Simulation summary

* orthorhombic Y₂CaSe₄ (Imma, No. 74), ion: Ca, by: vacancy: the learned potential PET-MAD (on structures that it relaxed and DFT didn't) MLIP energy barrier for calcium migration via the vacancy mechanism 0.63 eV
* SiC (polytype 4H, dopant Al, dopant concentration 10^17.7/cm³, growth temp. 2200 °C, anion share 0): VASP (PBEsol) log₁₀ of the free-hole density nh in cm⁻³ 17.22, acceptor energy level 0.160 eV, log₁₀ of the solute saturation concentration in cm⁻³ 20.37, μ − μ_sat -1.65 eV